First-principles data

At the r²SCAN+rVV10 level, TiOF2 (Cc) shows a theoretical density of 3.33 g/cm^3 and a cohesive energy of the solid of 5.89 eV per atom. Measurements on TiOF2 (cubic, Pm-3m) find a density of 3.09 g/cm³ (X-ray diffraction).